Formula; Symmetry; Theory; Result
V2CrFeO8; C2/m; r2SCAN+U; "electron density of states mass 18 m_e; effective density of conduction states at 300 K 2e+21 per cm³; distance to the next conduction band of its spin 0.02 eV; hole mass 10 m_e; hole density of states mass 9.0 m_e; effective density of valence states at 300 K 6.8e+20 per cm³"
La4P2TeS; P2/m; r2SCAN+rVV10; "reflectance (450 nm) 27 %; reflectance (550 nm) 25 %; reflectance (633 nm) 16 %; reflectance (650 nm) 15 %"
IrCaP; Pmc21; DFT-r2SCAN; "mean Bader charge (Ca) 1.43 e; mean Bader charge (Ir) -0.89 e; mean Bader charge (P) -0.54 e"
Na2Cr2TiSe6; C2/m; DFT-HSE06; theoretical band gap 1.15 eV